With DFT-PBEsol, we obtain for TiMnRu2 (P4/mmm) a longitudinal speed of sound in a polycrystal of 6.459 km/s, a transverse speed of sound in a polycrystal of 3.542 km/s and an elastic Debye temperature of 494.3 K.
Calculations on AuAg3Sr4P2Sb2 (Imm2, No. 44) with DFT-PBEsol yield a longitudinal speed of sound in a polycrystal of 3.912 km/s, a transverse speed of sound in a polycrystal of 2.236 km/s and an elastic Debye temperature of 252.8 K.
With DFT-PBEsol, we obtain for La4Se3SF4 (Fmm2, No. 42) a longitudinal speed of sound in a polycrystal of 4.895 km/s, a transverse speed of sound in a polycrystal of 2.651 km/s and an elastic Debye temperature of 322.8 K.
With DFT-PBEsol, we obtain for BeZn3Te3S (Cm) a longitudinal speed of sound in a polycrystal of 4.277 km/s, a transverse speed of sound in a polycrystal of 2.361 km/s and an elastic Debye temperature of 271.8 K.
With DFT-PBEsol, we obtain for Mg4GeSe2S3 (Cm) a longitudinal speed of sound in a polycrystal of 5.996 km/s, a transverse speed of sound in a polycrystal of 3.541 km/s and an elastic Debye temperature of 437.9 K.
Calculations on RuIr7 (P-6m2, No. 187) with DFT-PBEsol yield a longitudinal speed of sound in a polycrystal of 5.310 km/s, a transverse speed of sound in a polycrystal of 2.771 km/s and an elastic Debye temperature of 382.6 K.
Calculations on In6As5N (P31m, No. 157) with MACE-MPA-0 (machine-learned potential) yield a longitudinal speed of sound in a polycrystal of 4.016 km/s, a transverse speed of sound in a polycrystal of 2.059 km/s and an elastic Debye temperature of 229.8 K.
With MACE-MPA-0 (machine-learned potential), we obtain for TaRb2Cl6 (Fm-3m, No. 225) a longitudinal speed of sound in a polycrystal of 2.605 km/s, a transverse speed of sound in a polycrystal of 1.469 km/s and an elastic Debye temperature of 155.8 K.
Calculations on Al5P2SbAs2 (C2, No. 5) with PET-MAD-S 1.6 (machine-learned potential) yield a longitudinal speed of sound in a polycrystal of 5.970 km/s, a transverse speed of sound in a polycrystal of 3.441 km/s and an elastic Debye temperature of 399.4 K.
Calculations on Zn4ScEu (Pmmm, No. 47) with DFT-HSE06 yield a longitudinal speed of sound in a polycrystal of 3.820 km/s, a transverse speed of sound in a polycrystal of 2.225 km/s and an elastic Debye temperature of 270.0 K.
With DFT-PBEsol, we obtain for AcLi2BSe3S (Cm, No. 8) a longitudinal speed of sound in a polycrystal of 4.295 km/s, a transverse speed of sound in a polycrystal of 2.379 km/s and an elastic Debye temperature of 288.6 K.
Calculations on BNbO4 (F-43m, No. 216) with MACE-MPA-0 (machine-learned potential) yield a longitudinal speed of sound in a polycrystal of 8.057 km/s, a transverse speed of sound in a polycrystal of 3.466 km/s and an elastic Debye temperature of 440.1 K.
Calculations on TaNb6In (Pm-3) with SevenNet-0 (machine-learned potential) yield a longitudinal speed of sound in a polycrystal of 4.949 km/s, a transverse speed of sound in a polycrystal of 2.336 km/s and an elastic Debye temperature of 292.5 K.
With DFT-PBEsol, we obtain for AlRuTi (Cmcm, No. 63) a longitudinal speed of sound in a polycrystal of 6.461 km/s, a transverse speed of sound in a polycrystal of 3.372 km/s and an elastic Debye temperature of 456.0 K.
Calculations on Mo4ZrNb (F-43m, No. 216) with MACE-MPA-0 (machine-learned potential) yield a longitudinal speed of sound in a polycrystal of 5.669 km/s, a transverse speed of sound in a polycrystal of 2.801 km/s and an elastic Debye temperature of 359.7 K.
With MACE-MPA-0 (machine-learned potential), we obtain for Hf3TaP (Pm-3m) a longitudinal speed of sound in a polycrystal of 4.007 km/s, a transverse speed of sound in a polycrystal of 1.651 km/s and an elastic Debye temperature of 200.5 K.
With MACE-MPA-0 (machine-learned potential), we obtain for AlNiNb (F-43m, No. 216) a longitudinal speed of sound in a polycrystal of 6.103 km/s, a transverse speed of sound in a polycrystal of 3.191 km/s and an elastic Debye temperature of 420.9 K.
With DFT-PBEsol, we obtain for In2MgCa (Fm-3m, No. 225) a longitudinal speed of sound in a polycrystal of 3.739 km/s, a transverse speed of sound in a polycrystal of 2.049 km/s and an elastic Debye temperature of 234.2 K.
Calculations on SnCs2Cl4IBr (I4mm, No. 107) with PBEsol+D3(BJ)-ATM yield a longitudinal speed of sound in a polycrystal of 2.502 km/s, a transverse speed of sound in a polycrystal of 1.373 km/s and an elastic Debye temperature of 144.5 K.
Calculations on AgLi4Y (F-43m, No. 216) with PET-OMat-S (machine-learned potential) yield a longitudinal speed of sound in a polycrystal of 3.407 km/s, a transverse speed of sound in a polycrystal of 1.413 km/s and an elastic Debye temperature of 179.5 K.
With DFT-PBEsol, we obtain for ordered VSi0.25Ge0.75 (R3, No. 146) a longitudinal speed of sound in a polycrystal of 6.567 km/s, a transverse speed of sound in a polycrystal of 3.600 km/s and an elastic Debye temperature of 499.3 K.
Calculations on NiPt2Sc (P4/mmm, No. 123) with optPBE-vdW yield a longitudinal speed of sound in a polycrystal of 4.614 km/s, a transverse speed of sound in a polycrystal of 2.474 km/s and an elastic Debye temperature of 331.7 K.
Calculations on CrMo (Fd-3m) with DFT-r2SCAN yield a longitudinal speed of sound in a polycrystal of 6.904 km/s, a transverse speed of sound in a polycrystal of 3.686 km/s and an elastic Debye temperature of 513.9 K.
With PET-OMAD-S (machine-learned potential), we obtain for zinc-blende MgSe (F-43m) (at 0.5 GPa) a longitudinal speed of sound in a polycrystal of 4.306 km/s, a transverse speed of sound in a polycrystal of 1.837 km/s and an elastic Debye temperature of 209.0 K.